Calculated properties

HISS gives Rb3Cr3Se2S4 (P1) a magnetic moment of 0.75 μB per atom.

PBEsol predicts that HfTi2C3 (P-3m1) (pressurized to 10 GPa) has a lattice constant a of 3.615 Å, a lattice constant c of 12.94 Å, a density of 7.038 g/cm³, a mean distance to the nearest neighbour of 2.080 Å, a shortest distance from Ti to its first shell of neighbours of 2.072 Å and a longest distance from Ti to its first shell of neighbours of 2.180 Å.

r²SCAN+SOC gives AgAlSeTe (Cc) a formation energy of -0.57 eV per atom.

WC predicts that Pb2Sn2S3Se (Pm) (remark: doubtful: it includes the strain energy of another functional's geometry) has a formation energy of -0.50 eV per atom.